Simulation summary

r²SCAN predicts that intermetallic Sr₆Ag₃Zn [P2₁/m] has a 4d-projected local density of states at the Fermi level per eV per strontium atom of 0.77, a 4d-projected local density of states at the Fermi level per eV per silver atom of 0.024 and a 3d-projected local density of states at the Fermi level per eV per zinc atom of 0.005.

r2SCAN+rVV10 gives NaLiTcBr6 [P-31c] a volume of 26.9 Å^3/atom.